[rVV10] Nb2MoReS8 (#44), substitutional Bi impurity at the S site (site 3 of 4), 1/16 substitution (remark: doubtful: the average over energy may be far from the value at the Fermi level itself, and can even change the other way): density of states within about 0.4 eV of the Fermi energy = 0.588 states/eV per atom
[r²SCAN] MnAl (P4/mmm), Bi substituting for Mn, 25% Bi: density of states within about 0.4 eV of the Fermi energy = 0.564 states/eV per atom, spin polarisation of the electronic states near the Fermi level = -33.24 %, M_tot per cell = 9.371 μ_B, highest spin magnetic moment among all atomic sites = 3.326 μ_B
[r²SCAN] Hf4SnC2Bi (#187), neutral Bi on the Sn site, 32 atoms per supercell: density of states within about 0.4 eV of the Fermi energy = 0.392 states/eV per atom
[PBEsol] β1-Cu3Al (#225), substitutional Au impurity at the Cu site (next to 8 Cu), 1/24 substitution: density of states within about 0.4 eV of the Fermi energy = 0.274 states/eV per atom
[HSE06] VCr3 (P4/mmm): density of states within about 0.4 eV of the Fermi energy = 0.430 states/eV per atom
[HSE06] BaNi3Zn2 (#191), neutral Ba vacancy, 36 atoms per supercell: density of states within about 0.4 eV of the Fermi energy = 0.291 states/eV per atom
[PBEsol] MgCuIn4 (#140), substitutional Ag impurity at the Mg site, 1/4 substitution (remark: doubtful): density of states within about 0.4 eV of the Fermi energy = 0.324 states/eV per atom
[r²SCAN] UAsTe (#129), substitutional Se impurity at the Te site, 1/8 substitution: density of states within about 0.4 eV of the Fermi energy = 0.990 states/eV per atom, spin polarisation of the electronic states near the Fermi level = 82.49 %, M_tot per cell = 20.19 μ_B, highest spin magnetic moment among all atomic sites = 2.445 μ_B